First-principles data

CuInSb (I4mm, No. 107), in the unit cell of AgInSb by r2SCAN meta-GGA (remark: doubtful) → mean Fermi velocity 8.733 10⁵ m/s
GaB2NSb2 (P3m1) by SevenNet-0 (machine-learned potential) → volume 16.9 Å³/atom